FeNi9Si2 (P4/mmm, tetragonal) | r2SCAN | elastic constant (C11) 337 GPa | elastic constant (C12) 171 GPa | elastic constant (C13) 178 GPa | elastic constant (C33) 331 GPa | elastic constant (C44) 146 GPa | elastic constant (C66) 144 GPa
La7Os4C9 (C2/m, monoclinic) | r2SCAN | elastic constant (C44) 34.0 GPa | elastic constant (C55) 61.7 GPa | elastic constant (C66) 26.4 GPa | elastic constant (C15) 5.7 GPa | elastic constant (C25) 4.6 GPa | elastic constant (C35) -36.3 GPa
TaCoIrZn (F-43m, cubic) | r2SCAN | elastic constant (C11) 291 GPa | elastic constant (C12) 201 GPa | elastic constant (C44) 126 GPa
SrBi2B4O10 (P-1, triclinic) | r2SCAN | elastic constant (C45) -2.0 GPa | elastic constant (C46) -10.5 GPa | elastic constant (C56) 0.0 GPa
AgZn4 (Immm, orthorhombic) | r2SCAN | elastic constant (C44) 64.1 GPa | elastic constant (C55) 32.1 GPa | elastic constant (C66) 23.6 GPa
Nb2O2F3 (C2/c, monoclinic) | r2SCAN | elastic constant (C44) 127 GPa | elastic constant (C55) 48.2 GPa | elastic constant (C66) 38.7 GPa | elastic constant (C15) 14.7 GPa | elastic constant (C25) -33.2 GPa | elastic constant (C35) -31.2 GPa
Sr3CaSb2 (Immm, orthorhombic) | r2SCAN+rVV10 | elastic constant (C44) 22.8 GPa | elastic constant (C55) 22.0 GPa | elastic constant (C66) 30.5 GPa
BaCoF5 (C2/m) | r2SCAN+U | elastic constant (C44) 52.0 GPa | elastic constant (C55) 26.7 GPa | elastic constant (C66) 24.0 GPa | elastic constant (C15) 18.1 GPa | elastic constant (C25) -11.1 GPa | elastic constant (C35) -13.5 GPa
Ba2Cu2US5 (C2/m, monoclinic) | r2SCAN | elastic constant (C11) 81.7 GPa | elastic constant (C12) 40.1 GPa | elastic constant (C13) 42.7 GPa | elastic constant (C22) 115 GPa | elastic constant (C23) 25.1 GPa | elastic constant (C33) 91.3 GPa
SrAg2PdF6 (P21/c) | r2SCAN | elastic constant (C44) 9.5 GPa | elastic constant (C55) 21.4 GPa | elastic constant (C66) 14.3 GPa | elastic constant (C15) 18.6 GPa | elastic constant (C25) 1.3 GPa | elastic constant (C35) 14.1 GPa
Mn2Pd6Ag (C2/m) | r2SCAN | elastic constant (C46) -2.8 GPa
BaZnP2O7 (P-1, triclinic) | r2SCAN | elastic constant (C44) 32.4 GPa | elastic constant (C55) 26.8 GPa | elastic constant (C66) 27.2 GPa | elastic constant (C14) -0.3 GPa | elastic constant (C15) 8.4 GPa | elastic constant (C16) 2.9 GPa
Ca3AsP (P2_1/c, monoclinic) | r2SCAN+rVV10 | elastic constant (C11) 109 GPa | elastic constant (C12) 31.8 GPa | elastic constant (C13) 27.5 GPa | elastic constant (C22) 79.1 GPa | elastic constant (C23) 18.6 GPa | elastic constant (C33) 74.2 GPa
M-type GdTaO4 | r2SCAN | elastic constant (C11) 278 GPa | elastic constant (C12) 81.2 GPa | elastic constant (C13) 141 GPa | elastic constant (C22) 231 GPa | elastic constant (C23) 103 GPa | elastic constant (C33) 289 GPa
As2O3 (C2, monoclinic) | r2SCAN+rVV10 | elastic constant (C46) -2.8 GPa
TaVW6 (Cmmm) | r2SCAN | elastic constant (C44) 150 GPa | elastic constant (C55) 114 GPa | elastic constant (C66) 117 GPa